PBEsol gives Ru2IrCo4 (space group #8) a lattice constant a of 4.495 Å, a lattice constant b of 2.595 Å, a lattice constant c of 14.44 Å, a density of 12.49 g/cm³, a mean distance to the nearest neighbour of 2.485 Å and a mean distance from Ir to its 12 nearest neighbours of 2.615 Å.
r2SCAN predicts that the (010) surface of MnCoB2 (space group Pmc21) (7.9 Å film) has a work function of 4.09 eV.
PBEsol predicts that silver at the copper position (Ag_Cu) (site 1 of 2) in Au5Cu3 (space group #123) (doped with 8.33% silver) has a density of states within about 0.4 eV of the Fermi level of 0.290 states/eV per atom.
PBEsol predicts that the (10-10) surface plane of Mn5Ir (space group #189) (film thickness 11.3 Å) has a work function of 4.40 eV.
r2SCAN gives a neutral missing tantalum atom (v_Ta) (12-fold site) in Ta5Sb4 (space group #87) (27 atoms/cell) a density of states within about 0.4 eV of the Fermi level of 0.444 states/eV per atom.
PET-OMat-S (machine-learned potential) gives Hf2Ta2V3C7 (space group R-3m) a bulk modulus of 272 GPa.
HSE06 predicts that a neutral missing calcium atom (v_Ca) (site 2 of 2) in Ca2HfTaN4 (space group #10) (32-atom simulation cell, with respect to the elemental phases) (remark: doubtful: it includes the strain energy of another functional's geometry) has a defect formation energy of 1.94 eV.
r2SCAN+D3(BJ) gives a sheet of ZrSe2Cl2 (space group #12) (1L) a cleavage energy of 0.26 J/m².